## Ag2RhF6 [P42/mnm]
DFT (r2SCAN) results
average atomic basin volume of silver from Bader analysis: 18.7 Å³
average atomic basin volume of rhodium from Bader analysis: 11.3 Å³
average atomic basin volume of fluorine from Bader analysis: 14.1 Å³

## V3Ru3Ir2 [Pmmm]
DFT (r2SCAN) results
average atomic basin volume of vanadium from Bader analysis: 9.2 Å³
average atomic basin volume of ruthenium from Bader analysis: 15.0 Å³
average atomic basin volume of iridium from Bader analysis: 18.2 Å³

## Nb6MnRu5 [Immm]
DFT (r2SCAN) results
average atomic basin volume of niobium from Bader analysis: 13.7 Å³
average atomic basin volume of manganese from Bader analysis: 13.4 Å³
average atomic basin volume of ruthenium from Bader analysis: 18.5 Å³

## CeNCl [R-3m]
r2SCAN+rVV10 results
average atomic basin volume of cerium from Bader analysis: 17.0 Å³
average atomic basin volume of nitrogen from Bader analysis: 14.2 Å³
average atomic basin volume of chlorine from Bader analysis: 29.9 Å³